DFT results

* CdIrO3 [#167]: a learned potential, which relaxed it where DFT didn't equilibrium volume predicted by a machine-learned interatomic potential 11.14 Å³/atom, MLIP formation energy of the MLIP-relaxed structure -0.941 eV atom⁻¹, energy above hull (E_hull) from relaxation with only a machine learning interatomic potential 112 meV/atom
* BiBF6 [P1]: a learned potential, which relaxed it where DFT didn't equilibrium volume predicted by a machine-learned interatomic potential 13.81 Å³/atom, MLIP formation energy of the MLIP-relaxed structure -2.710 eV atom⁻¹, energy above hull (E_hull) from relaxation with only a machine learning interatomic potential 9 meV/atom
* CaN4 [P4/mbm]: a learned potential, which relaxed it where DFT didn't equilibrium volume predicted by a machine-learned interatomic potential 12.68 Å³/atom, MLIP formation energy of the MLIP-relaxed structure -0.130 eV atom⁻¹, energy above hull (E_hull) from relaxation with only a machine learning interatomic potential 139 meV/atom
* Pt2Al [#225]: a learned potential, which relaxed it where DFT didn't equilibrium volume predicted by a machine-learned interatomic potential 15.70 Å³/atom, MLIP formation energy of the MLIP-relaxed structure -0.743 eV atom⁻¹, energy above hull (E_hull) from relaxation with only a machine learning interatomic potential 125 meV/atom